adsorbate-free Mo(110), C atom (bonded to H, 2 C and Ru; one of 4 alike) of intact adsorbed Ru(EtCp)2, θ = 0.89 nm⁻² by PBEsol ΔSCF on r²SCAN+rVV10 geometries (remark: not checked against measurements; partly dissociated, with a bond stretched by over 18%) -> core-level C 1s binding-energy shift (relative to C bonded to H, 2 C and Ru in gaseous Ru(EtCp)2, 1.43, 1.43 and 2.18 Å from its heavy neighbours, after adding the adsorbate-free surface's work function) -0.65 eV
a single Pd adatom on Pt(110) by RPBE (remark: the same calculation in r2SCAN+rVV10 missed its lab check on metal adatoms) -> adsorption energy from the free atom (negative if bound) -3.243 eV
a-Al2O3 on a-InGaZnO4, O atom (bonded to 3 Al at 1.81 to 1.88 Å; 4.8 Å into the amorphous Al2O3 from the interface) in a stack by PBEsol ΔSCF on HSE06 geometries (remark: atoms' shifts narrowly missed their lab check; one small model of the interface; the band offset between the layers probably has the wrong sign) -> core-level O 1s binding-energy shift (relative to the mean line inside the amorphous InGaZnO4) 0.07 eV, initial-state part of the O 1s shift (relative to the mean line inside the amorphous InGaZnO4) -1.22 eV, final-state (screening) part of the O 1s shift (relative to the mean line inside the amorphous InGaZnO4) 1.29 eV
Si-O scission by HF(aq) in Si(OH)3-OSn(OH)3 (Sn silicate cluster), with 3 extra explicit water molecules and 1 M etchant, via an associative route by ωB97M-V/SMD//B3LYP-D4 (remark: this method missed its lab check; the change with temperature is unreliable; the metal has fewer neighbors than in many solids, so may react far more easily than its film; the metal may hold too few waters; forms with a further bridge, which can be much lower, were left out) -> Gibbs energy barrier at 80 °C (largest rise from the reactants or any minimum reached first) 57.6 kJ/mol, log10 of the Eyring rate per bond in s⁻¹ (80 °C, 1 mol/L of etchant) 4.3
H loss from cyclic CH(SiH3)CHCHCHCH* to cyclic CH(SiH2)CHCHCHCH* and adsorbed H on Si-terminated Mo3Si(110) by RPBE//rev-vdW-DF2 (remark: the top lies below the separated reactants or products) -> activation barrier from the adsorbed reactant 0.13 eV, energy of the transition state relative to the gas-phase reactant -0.51 eV
tetragonal (P42/nmc) ZrO2 co-doped with Gd on 6.25% and Ce on 3.12% of the cation sites, with compensating vacancies on 1.56% of the O sites, no applied stress, one SQS realization with cell contents Zr29Gd2CeO63 by LDA (remark: not checked against measurements) -> shortest edge of the pseudocubic cell 5.065 Å, middle edge of the pseudocubic cell 5.076 Å, longest edge of the pseudocubic cell 5.105 Å
gaseous ZrMeCl3, name: trichloro(methyl)zirconium by binary-encounter-Bethe (BEB) theory on Hartree-Fock orbitals with an ωB97M-V threshold (remark: not checked against measurements; Hartree-Fock's electronic state may differ from DFT's) -> peak total electron-impact ionization cross section 15.5 Å², electron energy at the peak of the ionization cross section 73 eV
Nb (columbium) [Im-3m, #229], P_i defect by r²SCAN (remark: not checked against measurements) -> formation energy relative to that of P's most stable site 0.75 eV
(100)-oriented Si0.5Ge0.5 in the 2×1 dimer reconstruction with one chemisorbed H at every dimer atom, surface Si atom (bonded to H, Si and 2 Ge; 0.1 Å below the surface's top heavy atom; one of 2 alike) by r²SCAN ΔSCF on r²SCAN+rVV10 geometries (remark: one random arrangement of the alloy) -> core-level Si 2p3/2 binding energy (from the vacuum level, calibrated to one measured line) 104.14 eV, core-level Si 2p3/2 binding-energy shift (relative to the substrate's own line) 0.19 eV, initial-state part of the Si 2p3/2 shift (relative to the substrate's own line) -0.07 eV, final-state (screening) part of the Si 2p3/2 shift (relative to the substrate's own line) 0.26 eV
aqueous half-reaction [MnO4]⁻ + H⁺ + e⁻ ⇌ [MnO3(OH)]⁻ by r²SCAN-D4/SMD//B3LYP-D4 with 12 explicit outer waters (remark: the method's mean absolute error on like measurements is 0.30 V; a relaxation didn't converge) -> standard reduction potential vs SHE 0.89 V
Y on the Hf sublattice at the 180° domain boundary on (010) in polar orthorhombic HfO2 (Pca2_1, No. 29), with the tetragonal pattern reversed and the polar layers in register, which is locally Pbca, at +1% biaxial strain across the polar axis, charge -1, defect at (0, 0, 0) of the non-polar parent's cell, one defect per 53 Å² of wall, wall moving with oxygen crossing the cation plane by PBEsol on r²SCAN+rVV10 geometries (remark: not checked against measurements) -> barrier for the same area of wall without the defect 0.836 eV
a-InGaZnO4 cooled at a rate of 3 × 10¹² K/s, O vacancy holding one H (charge 0; as H on metal; the missing O was bonded to 2 In, 1 Ga and 1 Zn; nearest metals Zn at 1.9 Å, Ga at 1.9 Å, In at 2.0 Å, In at 2.4 Å and Zn at 3.2 Å) by LAK on r²SCAN geometries (remark: not checked against measurements; a learned potential made the glass; it may ionize in a larger cell; this form is never the stable one in HSE06) -> standard deviation of the whole ESR pattern from In, Ga and H hyperfine splittings 157.8 mT, standard deviation of the whole ESR pattern from In, Ga and H hyperfine splittings (without the nucleus that adds most) 55.0 mT, participation ratio of the spin (as a share of a cell of about 170 atoms) 0.049
ordered Hf0.5Zr0.5O2 [Cmmm, #65], Na_Hf defect by DD-RSH-CAM -> highest stable charge 1 e, lowest stable charge -3 e
a Ga vacancy near the interface of Al2O3 on GaN(0001), 0.8 Å into the GaN from interface 1, the Ga face, (0001), of GaN against Al2O3, at a site bonded to 3 N + 1 O by TASK (remark: one site in one model; a metastable level in HSE06; the defect moves or rebonds away from this site; includes a wider rearrangement of the stack; not converged with the cell's size; a broken-symmetry spin state; the same calculation in HSE06 missed its lab check) -> transition level above valence band of GaN (+1/0) 1.49 eV
gas-phase DEA channel Sn(SiH3)3 + e⁻ → Sn(SiH3)2⁻ + SiH3 by ωB97M-V//ωB97X-D3(BJ) (remark: not checked against measurements) -> thermochemical threshold energy at 0 K 0.09 eV
non-crystalline SiC hydrogenated to 42 at.% H (cell formula Si40C44H60), one H2 molecule, single-cell bottleneck, center-to-nearest-atom distance 1.78 Å in the pristine glass, closest gas–glass approach 1.68 Å between H and H by r²SCAN on r²SCAN+rVV10 geometries (remark: not checked against measurements; the glass is a bond-switching model) -> barrier to permeation (highest point of the easiest path through the glass, relative to the free gas) 0.53 eV, barrier to diffusion (highest point of the easiest path through the glass, relative to the lowest site) 0.52 eV
amorphous In-Ga-Zn-O (In:Ga:Zn = 2:1:1), O atom (bonded to 2 In and 1 Ga; to 2 In and 2 Ga without the defect; 3.34 Å from the defect) at an O vacancy holding two H (charge +2; as one H on metal and a hydroxyl; the missing O was bonded to 1 In, 1 Ga and 1 Zn; nearest metals Ga at 1.8 Å, Zn at 2.1 Å, In at 2.1 Å, Ga at 3.0 Å and Zn at 3.6 Å) by HSE06 on r²SCAN geometries (remark: such values missed their lab check; a learned potential made the glass; includes a lasting rearrangement of the glass; the sign means little, as η is near 1) -> quadrupole coupling C_Q of ¹⁷O -3.81 MHz
freestanding (110)-oriented film of SnO2 in the α-PbO2 structure (Pbcn, 4 cation layers thick), indices defined for lattice constants 4.7, 5.7, 5.2 Å, nothing adsorbed by r²SCAN+rVV10 (remark: not checked against measurements) -> surface energy (mean of both faces) 1.72 J/m2, energy relative to the bulk rutile (P42/mnm) phase 560.9 meV per cation, energy of the crystal that it was cut from relative to the bulk rutile (P42/mnm) phase 41.3 meV per cation, magnitude of the difference between its faces' vacuum levels 0.01 eV
reaction [Au(NH3)3(H2O)]³⁺ + NH3 ⇌ [Au(NH3)4]³⁺ + H2O in aqueous solution by ωB97M-V/C-PCM//B3LYP-D4 with no outer waters (remark: the same calculation in ωB97M-V/SMD missed its lab check) -> log10 of the binding constant at 25 °C 18.5
Mo(110) (bare) against a-Si3N4 terminated by NH2 at 4.3 per nm² and NH at 4.3 per nm², initial uptake of MoCl5 after the inhibitor benzenethiol (100 Pa; a layer with a one-molecule gap in each cell wherever it stays), precursor supplied at 10 Pa by transition-state theory on rev-vdW-DF2//r²SCAN+rVV10 (no better than guessing on published processes) (remark: this method missed its lab check on sticking probabilities; first steps on ideal surfaces, not a film's selectivity; one patch of a glass that a learned potential made; the slab has a lower form; this approach missed its lab check on selectivity; uptake on Mo(110) may be too high; uptake on Si3N4 may be too high) -> log10 of the uptake rate on Mo(110) over that on Si3N4 (250 °C) 0.0, log10 of the uptake rate on Mo(110) over that on Si3N4 (400 °C) 0.5, log10 of the uptake rate on Mo(110) over that on Si3N4 (550 °C) 2.4
tantalum substituted for one titanium atom lying 4.2 Å beneath the aluminum-terminated (110) surface of gamma TiAl, planes indexed using the cell with four atoms by r²SCAN+rVV10 on rescaled rev-vdW-DF2 geometries (remark: the same calculation in rev-vdW-DF2 missed its lab check on pure metals; the slab may have a lower magnetic state) -> substitution energy (Ta taken from solid Ta, Ti returned to solid Ti) 0.27 eV
4H-carborundum, Ti_i defect, 4H polytype, charge 0, spin 1, about Cs symmetry, nucleus: C with 4 Si at 1.88 to 1.89 Å, 4.99 Å from the atom with the most spin, mean of 2 alike by HSE06 (remark: the ground state is unsure) -> principal ¹³C hyperfine value (smallest in size) 6.83 MHz, principal ¹³C hyperfine value (middle in size) 6.89 MHz, principal ¹³C hyperfine value (largest in size) 7.85 MHz, core-polarization part of the isotropic ¹³C hyperfine coupling -0.09 MHz
reaction MoCl5(g) + SiH4(g) → Mo(SiH3)Cl4(g) + HCl(g) by ωB97M-V//ωB97X-D3(BJ) (ωB97X-V for some structures) (remark: not checked against measurements) -> activation enthalpy at 298 K (from separated reactants, doublet path) 79.8 kJ/mol
gaseous tris(acetylacetonato)indium (In(acac)3), C atom (bonded to 3 H and C; one of 6 alike), free molecule by r²SCAN+rVV10 -> bond length C-H 1.09 Å, bond length C-C 1.50 Å
co-substituted antipolar Pbca-ZrO2 with Nb at a cation fraction of 3.12% and N at an anion fraction of 1.56%, no applied stress, one SQS realization with cell contents Zr31NbO63N by HSE06 on r²SCAN+rVV10 geometries (remark: not checked against measurements) -> calculated band gap (counting any defect levels) 4.47 eV
YCBr [C2/m, #12], structure optimized with r2SCAN, axes chosen so that c > a > b by r²SCAN with spin–orbit coupling (remark: without dispersion, so weakly bound layers or chains may lie too far apart) -> product ρλ of resistivity and mean free path (constant mean free path, from the conductivity's mean over directions) 26.9 ×10⁻¹⁶ Ω m²
θ-copper dialuminide [I4/mcm, #140], Fe_Cu defect by RPBE (remark: not checked against measurements) -> relaxation volume -3.5 Å³, local moment on the solute 0.0 μB, change in the total moment from the defect 0.0 μB, slope of the formation energy with tensile biaxial strain in the (001) plane 1 meV/%, slope of the formation energy with tensile strain under uniaxial stress along [100] 0 meV/%
bond scission of adsorbed CH2CHCHCO that gives CHCHCHCO* and H* on rhodium (111) by harmonic transition-state theory on rev-vdW-DF2 (remark: this method missed its lab check on barriers) -> log10 of the forward rate constant in s⁻¹ (200 °C) 8.3, log10 of the forward rate constant in s⁻¹ (300 °C) 9.1, log10 of the forward rate constant in s⁻¹ (400 °C) 9.7, log10 of the backward rate constant in s⁻¹ (300 °C, per site at unit coverages) 8.0, log10 of the reaction probability per collision from the gas (300 °C) 0.0
α-cristobalite SiO2(101) with 4.9 single silanols per nm², etch step (*NH)(*O)2SiF + HF(g) → (*O)2SiF2···*NH2 (HF adding across the Si-N back bond; NH in place of one of the site's O neighbours), 1.63 nm² cell by RPBE//r²SCAN+rVV10 (remark: not checked against measurements) -> adsorption energy before reaction (negative if bound) -0.26 eV, reaction energy (from the separated reactants to the product) 0.14 eV, reaction energy (from the separated reactants to the product, at the best site found) 0.01 eV
amorphous In-Ga oxide (In:Ga = 3:1), O atom (bonded to 2 In and 2 Ga; 3.65 Å from the defect) at an O vacancy (charge 0; the missing O was bonded to 2 In and 1 Ga; nearest metals Ga at 1.6 Å, In at 2.0 Å, In at 2.2 Å, Ga at 3.0 Å and In at 3.5 Å) by r²SCAN (remark: such values missed their lab check; a learned potential made the glass) -> quadrupole coupling C_Q of ¹⁷O 1.90 MHz, field-gradient asymmetry η 0.77
amorphous In-Ga-Zn-O (In:Ga:Zn = 2:1:2), Zn atom (bonded to 4 O at 1.90 to 2.08 Å) (the higher in coupling of 2 such), defect-free quenched configuration #4 by r²SCAN with semicore states (remark: such values missed their lab check; a learned potential made the glass) -> quadrupole coupling C_Q of ⁶⁷Zn 18.6 MHz
bare W(110) substrate, ordered monolayer of the phosphonic acid C12H27O3P (R-PO(OH)2 → RPO3* + H2, R = dodecyl), coverage 3.54 molecules nm⁻², 1 per surface cell by rev-vdW-DF2 (remark: this kind of calculation missed its lab check; such changes were mostly too negative) -> change in work function on coating -1.64 eV